Simulation summary

oxidation by aqueous H2O2 of the Si–Si bond in silicon modeled as a SiH2(SiH3)–SiH3 cluster, 3 further explicit waters, etchant at 1 mol/L, a second alternative to the lowest path found, one-step oxidation by ωB97M-V/SMD//B3LYP-D4 (remark: this method missed its lab check) => largest free energy barrier at 25 °C measured from the reactants or any preceding minimum 141.3 kJ/mol
anatase TiO2:Hf (1 Hf_Ti per 8 f.u.), (001) film at +2% biaxial strain, space group P2, the ideal anatase cell's axes a ≤ b, single domain at 0 K and fixed strain by LDA (remark: the same calculation in r2SCAN+rVV10 missed its lab check; the cell is polar, so this may be a frozen ferroelectric's response) => avg. static dielectric constant κ 71.2, static relative permittivity along the film normal 29.3, static relative permittivity along the a axis 92.2, εb(0) 92.2, static k value in the c direction 29.3
Zr_Hf at the 180° domain wall on (010) in polar orthorhombic Hf0.5Zr0.5O2 (space group Pca2_1), with the tetragonal pattern reversed and the polar layers in register, which is locally Pbca, cations ordered in planes that alternate along c, charge 0, defect at (0, 0, 0) of the non-polar parent's cell, one defect per 53 Å² of wall by r2SCAN+rVV10 (remark: not checked against measurements) => binding energy of the defect to the domain wall, positive for attraction 0.001 eV, unsigned energy difference of the defect between the two domains 0.001 eV
the reaction SiOCH(CH3)2* → CH3CH(CH3)O* + Si* on Si-terminated C49-TiSi2(021) (axes a < c < b) by r2SCAN+rVV10//rev-vdW-DF2 (remark: not checked against measurements) => ΔE of reaction with adsorbates at infinite separation -0.29 eV
fluorinated anatase TiO2(101), with 10.3 F per nm², reaction Ti* + 4 F* + 4 HCl(g) → Ti vacancy + TiCl4(g) + 4 HF(g) at a top Ti atom (originally bonded to 4 O and 2 F), 1.16 nm² cell by ωB97M-V//r2SCAN+rVV10 (remark: r2SCAN+rVV10 missed its lab check on which materials etch) => overall ΔE per removed atom 4.57 eV
Janus 2H MoSSe monolayer (no substrate) with substitutional N_S by r2SCAN+rVV10 (remark: such values missed their lab check) => E(0/+1) - E_VBM -0.02 eV, E_CBM - E(0/+1) 1.69 eV, vacuum-referenced (+1/0) charge transition level -5.90 eV, E(-1/0) - E_VBM 0.93 eV, E_CBM - E(-1/0) 0.74 eV, vacuum-referenced (0/-1) charge transition level -4.95 eV
O vacancy in the near-interface region of SiO2 on polar-face GaN, 5.8 Å into the amorphous SiO2 from interface 1, the Ga face, (0001), of GaN against SiO2, at a site bonded to 2 Si by TASK (remark: one site in one model; shallow levels aren't counted) => equilibrium charge state with EF = E_VBM of GaN 2 e, equilibrium charge state with EF at the conduction band edge of GaN 0.00 e
free-standing (-111) slab of monoclinic (P21/c) HfO2 with 6 cation layers, bare, doped with 2 Sm for Hf and 1 O vacancy per 44 Å² cell, dopants in the second cation layer by one-shot HSE06 on r2SCAN+rVV10 orbitals and geometries (remark: not checked against measurements; the k-mesh can miss a band edge; 4f levels left out) => depth of the valence band maximum below the vacuum level of the face near the dopants 7.11 eV, ionization energy I of the face farther from the dopants 7.07 eV, electron affinity χ on the dopant side 2.15 eV, χ (surface far from the dopants) 2.11 eV, calculated band-gap energy (counting any surface states) 5.0 eV
amorphous In-Ga-Zn oxide (In:Ga:Zn = 2:1:1), O atom (bonded to 2 In, 1 Ga and 1 Zn; 2.89 Å from the defect) at interstitial H (charge -1; as H on metal; nearest metals Ga at 1.8 Å, In at 2.0 Å, Zn at 2.5 Å, In at 3.1 Å and Ga at 3.2 Å) by r2SCAN (remark: not checked against measurements; a learned potential made the glass; usually not the lowest form at this charge; without the cell's charged background, about 0.2 eV higher per unit of positive charge; with the core hole its sign may differ) => initial-state chemical shift of the O 1s binding energy from its mean in the defect-free film -0.13 eV, initial-state O 1s core-level shift (CLS) from the same atom's binding energy in the pristine structure -0.02 eV
ZrCl4 on the clean TiN(111) surface, Ti-terminated, coverage 1.08 per nm², intact by vdW-DF2 (remark: partly dissociated, with a bond stretched by over 18%; at best metastable, as a reacted form is lower in r2SCAN+rVV10) => shortest Zr_ads–Ti_surf bond distance 2.63 Å
the reaction SiF2I2* → SiFI2* + F* on Si-terminated PtSi(011) (axes b < a < c) by rev-vdW-DF2 (remark: not checked against measurements) => ΔE of reaction with adsorbates at infinite separation -1.32 eV
NiYGe2 (space group Cmcm), r2SCAN structure, axes a < c < b by r2SCAN => areal ballistic conductance for transport normal to the (001) plane 0.569 ×10¹⁵ S/m², areal ballistic conductance for transport normal to the (100) plane 0.546 ×10¹⁵ S/m², areal ballistic conductance for transport normal to the (010) plane 0.377 ×10¹⁵ S/m², areal ballistic conductance for transport normal to the (110) plane 0.542 ×10¹⁵ S/m², areal ballistic conductance for transport normal to the (101) plane 0.548 ×10¹⁵ S/m², areal ballistic conductance for transport normal to the (011) plane 0.563 ×10¹⁵ S/m²
gas-phase ion-pair formation e⁻ + MgH(tBu) → MgH⁻ + tBu⁺ + e⁻ by PBE0-D3(BJ)//ωB97X-D3(BJ) (remark: not checked against measurements) => 0 K thermochemical limit for the reaction 7.78 eV
Si, defect pair of a F interstitial defect and an As substitutional, charge +1, spin 1/2, about Cs symmetry, nucleus: As with 4 Si at 2.39 to 2.42 Å, part of the defect, 2.4 Å from the atom with the most spin by DD-PBE0 on HSE06 geometries (remark: this charge is never the stable one; probably depends on the cell's size) => arsenic-75 quadrupolar coupling constant CQ -31.6 MHz, spin density integrated over the atom's Voronoi cell 0.045 electrons
OH-covered m-HfO2(-111) (terminal hydroxyls: 2.3 nm⁻², bridging hydroxyls: 2.3 nm⁻²), reaction OH* + aniline → NHPh* + H2O, 1.31 nm² cell by r2SCAN+rVV10 => Hf-N distance of the bond formed in the reaction, in the product geometry 2.11 Å
a 5-layer stack of BN in Ab Bc Ab Ba Cb stacking, sites lettered from the bottom, anions in capitals by optB86b-vdW (remark: not checked against measurements) => van der Waals gap between the facing atomic planes of layers 1 and 2 from the bottom 3.258 Å, van der Waals gap between the facing atomic planes of layers 2 and 3 from the bottom 3.247 Å, van der Waals gap between the facing atomic planes of layers 3 and 4 from the bottom 3.263 Å, van der Waals gap between the facing atomic planes of layers 4 and 5 from the bottom 3.260 Å
gas-phase bond fission of SF3Br yielding SF2Br + F by CCSD(T)//ωB97X-D3(BJ) (remark: not checked against measurements) => BDE(0 K) 3.72 eV
HCl(ads) → Cl(ads) + H(ads) on Mo(110) at 5.3 nm⁻² C precoverage, 1.12 nm² cell by RPBE//rev-vdW-DF2 (remark: the surface itself rearranges; the layer rearranges into a lower form than its reference; the layer has a lower arrangement that the search missed; the saddle is mainly another motion than the bond's breaking) => activation energy of the reverse reaction from the separately adsorbed products 2.50 eV
diamond (Fd-3m structure) in which boron substitutes for 1.56% of the carbon atoms (2.8×10²¹ impurities per cubic centimeter), periodic array of neutral dopants, at the undoped r2SCAN lattice by r2SCAN (remark: the same calculation in HSE06 missed its lab check) => spin-orbit correction to the optical mass of the rigid-band host at equal hole concentration 0.0 %
Al-doped tetragonal (P42/nmc) HfO2 with Al on 18.8% of cation sites and compensating vacancies on 4.69% of O sites, stress-free, one quasi-random Hf26Al6O61 cell by LDA (remark: the same calculation in r2SCAN+rVV10 missed its lab check; the tetragonal cell is distorted, and is tetragonal only on average) => mean static relative permittivity at constant strain 24.1, lowest eigenvalue of the clamped static dielectric tensor 18.8, intermediate principal static κ at fixed strain 23.9, greatest principal value of the static relative permittivity tensor at zero strain change 29.7
Hf0.5Zr0.5O2, tetragonal, S.G. P42/nmc, clamped to the polar phase's (001) plane at -3% biaxial strain, in its own lowest orientation, one quasi-random Hf16Zr16O64 cell by LDA (remark: the same calculation in r2SCAN+rVV10 missed its lab check) => mean static relative permittivity at constant strain 37.4, static ε33^S/ε0 (axis 3 along both the film normal and the fourfold axis) 18.7, lowest eigenvalue of the clamped static dielectric tensor 18.7, intermediate principal static κ at fixed strain 42.1, greatest principal value of the static relative permittivity tensor at zero strain change 51.2
rutile TiO2/GeO2 (110) superlattice, 3 and 1 cation planes in turn, stress-free, space group Pmmm, the ideal rutile cell's axes a ≤ b, single domain at 0 K and fixed strain by LDA (remark: the same calculation in r2SCAN+rVV10 missed its lab check; undoped rutile TiO2 comes out much too soft) => min. principal dielectric constant (static) 47.1, intermediate principal static relative permittivity 89.0, largest principal static dielectric constant 203
polar orthorhombic Hf0.5Zr0.5O2 with Si substituting for 6.25% of the cations, clamped to the polar phase's (001) plane at -1% biaxial strain, in its own lowest orientation, one quasi-random Hf15Zr15Si2O64 cell by HSE06 on r2SCAN+rVV10 geometries (remark: not checked against measurements) => calculated band-gap energy (counting any defect levels) 5.7 eV
loss of one H atom from adsorbed CHNCC to the Al/Co-terminated CoAl(110) surface, leaving CCNC* and H* by rev-vdW-DF2 (remark: this method missed its lab check; the program warned about an electronic state) => ETS − EIS, with the adsorbed reactant as initial state 0.55 eV